The point defect V_{Fe} (q = 0) (site 4 of 4) in Ta2NbFe8Ga (P3m1, no. 156) (36-atom cell, from the pure elements) was studied in PBEsol (remark: doubtful: the cells may be in different spin or electronic states, so their differences needn't come from the stated change), where its formation enthalpy equals 1.53 eV.
The point defect P_{S} (site 1 of 3) in MoReS3Te (Pm, no. 6) (8.33% P) was studied in rVV10 (remark: doubtful: the cells may differ in a second way, such as a distortion that only some of them made, so their differences needn't come from the stated change), where its electronic DOS in a window of about ±0.4 eV centered on the Fermi energy equals 0.429 states/eV per atom.
Within PBEsol, Ti substituting for V in V2Fe3Si (P63/mmc) (1 in 12) is found to have an electronic DOS in a window of about ±0.4 eV centered on the Fermi energy of 1.148 states/eV per atom, a spin polarisation near the Fermi level of 0.57 %, a M_tot per cell of 26.61 μ_B and a maximum atom-resolved spin moment of 1.428 μ_B.
Within r2SCAN+SOC, Sn substituting for As in Sc4PAsSb2 (P2/m) (1 in 4) (remark: doubtful: it includes the strain energy of another functional's geometry) is found to have a substitution energy of 2.52 eV.
Within r²SCAN, ordered In0.875Al0.125P0.5As0.5 (Cmm2, no. 35) is found to have an a-axis lattice constant of 8.399 Å, a b of 8.421 Å and a unit-cell edge length c of 11.91 Å.
Within PBEsol, the point defect Cd_{Bi} in Sc4GeCBi (P21/m, no. 11) (1 in 4) is found to have a substitution energy of 1.33 eV.
A neutral Ir vacancy (site 3 of 3) in Ca2Ir5B4 (Fmmm) (44-atom cell) was studied in rev-vdW-DF2, where its electronic DOS in a window of about ±0.4 eV centered on the Fermi energy equals 0.329 states/eV per atom.
Ca2IrRhZn4 (Amm2, no. 38) was studied in HSE06 (remark: doubtful: the cell and its end members may not have kept one structure), where its formation energy referenced to the Cmcm phases of CaRhZn2 and CaIrZn2 equals -1.361 meV/atom.